First-principles data

Si–N bond rupture upon HF attack on the silicon nitride model compound Si(NH$_{2}$)(OH)$_{2}$-N(SiH$_{3}$)$_{2}$ in aqueous media, associative attack at 1 molar etchant, with 3 more water molecules included explicitly | PBE0-D3(BJ)/SMD//B3LYP-D4 (remark: this method missed its lab check; in ωB97M-V/SMD it lies below a neighboring minimum, so is no barrier from that side) | TS2 free energy referenced to the free reactants (H-transfer step, T = 25 °C): 33.6 kJ mol⁻¹ | ΔG(separated reactants → TS3) at 25 °C with 2 H transfers in TS3: 37.6 kJ mol⁻¹
neutral aqueous hydrolysis of In(OH)$_{2}$(H$_{2}$O)–SbH$_{2}$ (a cluster mimicking InSb) at the In–Sb bond, model with 3 extra explicit waters, bond hydrolysis in pure water | r2SCAN-D4/SMD//B3LYP-D4 (remark: this method missed its lab check; no saddle was found, so a constrained structure stands in for it; includes the metal's uptake of water; the metal may hold too few waters) | G(TS2) − G(separated reactants) for the In–Sb bond-breaking step at 25 °C: 65.7 kJ mol⁻¹
acid attack by aqueous H$_{3}$O⁺ that hydrolyzes the Si-N bond of the Si oxynitride model cluster Si(OSiH$_{3}$)(NH$_{2}$)$_{2}$-NHSiH$_{3}$, associative attack at 1 molar etchant, with 3 more water molecules included explicitly | PBE0-D3(BJ)/SMD//B3LYP-D4 (remark: this method missed its lab check; in ωB97M-V/SMD it lies below a neighboring minimum, so is no barrier from that side) | TS2 free energy referenced to the free reactants (H-transfer step, T = 25 °C): -8.1 kJ mol⁻¹ | ΔG(separated reactants → TS3) at 25 °C with 2 H transfers in TS3: -11.8 kJ mol⁻¹
aqueous cleavage of the Ge-F bond of Ge(OH)3-F by H2O2 (keeping its O-O bond), associative attack at 1 molar etchant, with 3 more water molecules included explicitly | LC-ωPBE-D3(BJ)/SMD//B3LYP-D4 (remark: this method missed its lab check; in ωB97M-V/SMD it lies below a neighboring minimum, so is no barrier from that side) | TS2 free energy referenced to the free reactants (H-transfer step, T = 25 °C): 29.7 kJ mol⁻¹